r²SCAN run on Ta₂NbSi₃C₆ (P3m1), substitutional nitrogen impurity at the carbon site (NC) (site 6 of 6), on 1 of 24 sublattice sites finished: lattice constant a = 3.204 Å, c = 16.40 Å, mean dopant–neighbour distance over the 4 closest atoms = 1.977 Å, per-atom volume change ΔV/V0 = -0.444 %
r²SCAN run on cadmium selenide (Fm3̄m), substitutional lead impurity at the cadmium site (PbCd), on 1 of 16 sublattice sites finished: lattice constant a = 5.720 Å, mean dopant–neighbour distance over the 6 closest atoms = 2.965 Å, per-atom volume change ΔV/V0 = 1.557 %
GGA-PBEsol run on Ti3MoRh2 (P4/mmm), Zr substituting for Ti (8-fold site), 1 in 12 finished: lattice constant a = 3.119 Å, c = 9.227 Å, mean dopant–neighbour distance over the 8 closest atoms = 2.708 Å, per-atom volume change ΔV/V0 = 1.674 %
r²SCAN run on Hf₁₀In₃Sb₃ (P6̄2m), substitutional gallium impurity at the indium site (GaIn), on 1 of 6 sublattice sites finished: lattice constant a = 8.371 Å, c = 5.689 Å, mean dopant–neighbour distance over the 11 closest atoms = 2.983 Å, per-atom volume change ΔV/V0 = -0.938 %
GGA-PBEsol run on Mn₂Ge (I4/mmm) finished: lattice constant a = 3.516 Å, c = 12.29 Å, ρ = 7.980 g/cm^3, average nearest-neighbour interatomic distance = 2.434 Å, shortest interatomic distance = 2.416 Å
GGA-PBEsol run on Ir₂Co₃ (P6̄m2) finished: lattice constant a = 2.626 Å, c = 20.34 Å
r²SCAN run on RbK₃Au₂P₂ (Pm), substitutional cesium impurity at the potassium site (CsK) (site 2 of 3), on 1 of 12 sublattice sites finished: lattice constant a = 6.155 Å, unit cell dimension b = 6.294 Å, c = 6.328 Å, mean dopant–neighbour distance over the 15 closest atoms = 3.751 Å, per-atom volume change ΔV/V0 = 1.646 %
r²SCAN run on CsCl-type YbZn, substitutional aluminum impurity at the zinc site (AlZn), on 1 of 16 sublattice sites finished: lattice constant a = 3.549 Å, mean dopant–neighbour distance over the 8 closest atoms = 3.105 Å, per-atom volume change ΔV/V0 = 0.467 %
GGA-PBEsol run on SrIrIn₂, (001)-oriented slab, roughly 8 angstroms thick finished: lattice constant a = 4.311 Å, unit cell dimension b = 10.87 Å, average nearest-neighbour interatomic distance = 2.791 Å, thickness d from the bottommost to the topmost atom = 6.962 Å
GGA-PBEsol run on GdCu₂O₄ (I4₁/a), substitutional bromine impurity at the oxygen site (BrO), on 1 of 16 sublattice sites finished: lattice constant a = 5.792 Å, c = 9.731 Å, mean dopant–neighbour distance over the 2 closest atoms = 2.276 Å, per-atom volume change ΔV/V0 = 6.345 %
r²SCAN run on Ti3Ta3Si4 (C2) finished: lattice constant a = 9.414 Å, unit cell dimension b = 9.458 Å, c = 3.438 Å
r2SCAN+D3(BJ) run on TeSe₂ (C2/m) finished: lattice constant a = 8.041 Å, unit cell dimension b = 3.944 Å, c = 5.336 Å, ρ = 5.609 g/cm^3, average nearest-neighbour interatomic distance = 2.546 Å, β (conventional cell) = 92.31 deg
r²SCAN run on TiNb₂Pt (P4₂/mmc), substitutional scandium impurity at the titanium site (ScTi), on 1 of 8 sublattice sites finished: lattice constant a = 5.140 Å, c = 5.138 Å, mean dopant–neighbour distance over the 14 closest atoms = 3.013 Å, per-atom volume change ΔV/V0 = 0.709 %
r²SCAN run on famatinite Cu₃SbS₄ (I4̄2m), substitutional lead impurity at the copper site (PbCu) (site 2 of 2), on 1 of 12 sublattice sites finished: lattice constant a = 5.453 Å, c = 10.97 Å, mean dopant–neighbour distance over the 4 closest atoms = 2.768 Å, per-atom volume change ΔV/V0 = 5.287 %
r²SCAN run on Co₃Pt₅ (P4/mmm), substitutional palladium impurity at the platinum site (PdPt) (site 3 of 3), dopant: Pd, 10% finished: lattice constant a = 2.705 Å, c = 15.11 Å, mean dopant–neighbour distance over the 12 closest atoms = 2.726 Å, per-atom volume change ΔV/V0 = -0.223 %
r2SCAN+rVV10 run on vanadyl molybdate (P4/n), substitutional chromium impurity at the vanadium site (Cr_V), on 1 of 4 sublattice sites finished: lattice constant a = 6.562 Å, c = 4.026 Å, per-atom volume change ΔV/V0 = -2.118 %
r²SCAN run on rhombohedral perovskite BiAlO₃, substitutional sodium impurity at the bismuth site (NaBi), on 1 of 8 sublattice sites finished: lattice constant a = 5.343 Å, c = 13.17 Å, mean dopant–neighbour distance over the 6 closest atoms = 2.504 Å, per-atom volume change ΔV/V0 = -2.145 %
rev-vdW-DF2 run on Mo₂Se₃Te (P3m1), substitutional indium impurity at the molybdenum site (InMo) (next to 3 Se and 3 Te), on 1 of 8 sublattice sites finished: lattice constant a = 3.362 Å, c = 13.48 Å, mean dopant–neighbour distance over the 6 closest atoms = 2.845 Å, per-atom volume change ΔV/V0 = 2.629 %
r²SCAN run on SnGeSi12 (R3m) finished: lattice constant a = 3.915 Å, c = 67.25 Å
GGA-PBEsol run on TaCoNi (I4mm) finished: lattice constant a = 3.102 Å, c = 7.894 Å, ρ = 13.06 g/cm^3, average nearest-neighbour interatomic distance = 2.549 Å, shortest interatomic distance = 2.541 Å
r²SCAN run on Cu₁₇In₂ (R3̄m), substitutional palladium impurity at the copper site (PdCu) (14-fold site), on 1 of 34 sublattice sites finished: lattice constant a = 8.313 Å, c = 12.39 Å, mean dopant–neighbour distance over the 14 closest atoms = 2.724 Å, per-atom volume change ΔV/V0 = 0.511 %
r²SCAN run on Ca₂Zn₄AlGe₃ (P4̄m2), substitutional cadmium impurity at the zinc site (CdZn) (site 3 of 3), on 1 of 16 sublattice sites finished: lattice constant a = 4.188 Å, c = 10.91 Å, mean dopant–neighbour distance over the 5 closest atoms = 2.676 Å, per-atom volume change ΔV/V0 = 1.362 %
HSE06 run on CuAu-ordered copper indium sulfide (P4̄m2), substitutional silver impurity at the copper site (AgCu), dopant: Ag, 12.5% finished: lattice constant a = 3.964 Å, c = 5.571 Å, mean dopant–neighbour distance over the 4 closest atoms = 2.536 Å, per-atom volume change ΔV/V0 = 1.682 %
r²SCAN run on Al₈PAs₆Sb (Pmm2), substitutional tellurium impurity at the antimony site (TeSb), on 1 of 4 sublattice sites finished: lattice constant a = 8.080 Å, unit cell dimension b = 8.086 Å, c = 5.699 Å, mean dopant–neighbour distance over the 4 closest atoms = 2.688 Å, per-atom volume change ΔV/V0 = -0.217 %
GGA-PBEsol run on Fe₄GaAl₃ (Pmmm) finished: lattice constant a = 2.854 Å, unit cell dimension b = 4.020 Å, c = 8.046 Å
r²SCAN run on BaYCo₄P₄ (P4/mmm) finished: lattice constant a = 3.734 Å, c = 11.15 Å
GGA-PBEsol run on Mn2ZrCSi (Cmcm), Fe substituting for Mn, 1 in 12 finished: lattice constant a = 3.503 Å, unit cell dimension b = 10.28 Å, c = 6.778 Å, average distance from the dopant site to its nearest neighbor = 1.762 Å, per-atom volume change ΔV/V0 = -0.292 %
r²SCAN run on Mg₄Y₅Ag (P4/mmm), substitutional lanthanum impurity at the yttrium site (LaY) (site 3 of 3), on 1 of 20 sublattice sites finished: lattice constant a = 3.781 Å, c = 18.90 Å, mean dopant–neighbour distance over the 14 closest atoms = 3.513 Å, per-atom volume change ΔV/V0 = 0.685 %
r²SCAN run on CaNi₅In (C2/m), substitutional gold impurity at the nickel site (AuNi) (6-fold site), on 1 of 30 sublattice sites finished: lattice constant a = 8.403 Å, unit cell dimension b = 4.855 Å, c = 10.25 Å, mean dopant–neighbour distance over the 6 closest atoms = 2.537 Å, per-atom volume change ΔV/V0 = 1.432 %
GGA-PBEsol run on Ba₅Ga (P4/mmm) finished: lattice constant a = 4.135 Å, c = 17.10 Å
r²SCAN run on sodium hexafluorovanadate(III) (P2₁/c), substitutional mercury impurity at the sodium site (Hg_Na) (7-fold site), dopant: Hg, 8.33% finished: lattice constant a = 5.584 Å, unit cell dimension b = 5.738 Å, c = 9.803 Å, mean dopant–neighbour distance over the 7 closest atoms = 2.931 Å, per-atom volume change ΔV/V0 = 4.377 %
r²SCAN run on stannite-type Cu₂HgGeS₄ finished: lattice constant a = 5.512 Å, c = 10.48 Å [experiment: a = 5.49, c = 10.55 Å (stannite, 300 K)]